ZnCoHf2 in #123 / DFT (r2SCAN) / magnitude of the Co spin magnetic moment with spin-orbit coupling: 1.57 μB
Tl4CeBi3S8 in R-3m / r²SCAN+rVV10 / magnitude of the Ce spin magnetic moment with spin-orbit coupling: 0.90 μB
NiTl2Na3O6 in #12 / r²SCAN+U / magnitude of the Ni spin magnetic moment with spin-orbit coupling: 1.07 μB
V12FePt3 in Pmmm / DFT (r2SCAN) / magnitude of the Fe spin magnetic moment with spin-orbit coupling: 1.93 μB
Zn2IrRuCo2Ta2 in #115 / DFT (r2SCAN) / magnitude of the Ru spin magnetic moment with spin-orbit coupling: 0.19 μB / spin contribution to the total magnetic moment with SOC: 0.13 μB per formula unit
OsNa2K3O6 in #12 / DFT (r2SCAN) / magnitude of the Os spin magnetic moment with spin-orbit coupling: 0.37 μB
VFe14Ir in Cmmm / DFT (r2SCAN) / magnitude of the V spin magnetic moment with spin-orbit coupling: 1.92 μB / magnitude of the Fe spin magnetic moment with spin-orbit coupling: 2.78 μB / magnitude of the Ir spin magnetic moment with spin-orbit coupling: 0.67 μB / spin contribution to the total magnetic moment with SOC: 35.35 μB per formula unit
CrFr2I4 in #139 / r²SCAN+U+rVV10 / magnitude of the Cr spin magnetic moment with spin-orbit coupling: 3.84 μB / spin contribution to the total magnetic moment with SOC: 4.01 μB per formula unit
Ag3IrCl2F6 in C2/m / DFT (r2SCAN) / magnitude of the Ir spin magnetic moment with spin-orbit coupling: 0.50 μB
Cs2RbPuO5 in Immm / r²SCAN+U / magnitude of the Pu spin magnetic moment with spin-orbit coupling: 1.08 μB
NpSrK2Cl8 in #10 / r²SCAN+rVV10 / magnitude of the Np spin magnetic moment with spin-orbit coupling: 2.77 μB / spin contribution to the total magnetic moment with SOC: 2.87 μB per formula unit
SnMnY2O6 in #146 / r²SCAN+U / magnitude of the Mn spin magnetic moment with spin-orbit coupling: 4.18 μB
KSr2NpCl8 in P2/m / r²SCAN+U / magnitude of the Np spin magnetic moment with spin-orbit coupling: 3.58 μB / spin contribution to the total magnetic moment with SOC: 3.88 μB per formula unit
ULi2Se3 in #12 / DFT (r2SCAN) / magnitude of the U spin magnetic moment with spin-orbit coupling: 1.88 μB / spin contribution to the total magnetic moment with SOC: 1.89 μB per formula unit
KLaPuCl6 in P-31c / r²SCAN+U / magnitude of the Pu spin magnetic moment with spin-orbit coupling: 5.25 μB / spin contribution to the total magnetic moment with SOC: 5.86 μB per formula unit
InTiHf2 in #123 / DFT (r2SCAN) / magnitude of the Ti spin magnetic moment with spin-orbit coupling: 1.12 μB